Simulation summary

B2 AlPt, neutral V_Pt, 32-atom cell | DFT (PBEsol) | near-Fermi-level density of states (DOS, window half-width ≈ 0.4 eV): 0.364 states/eV per atom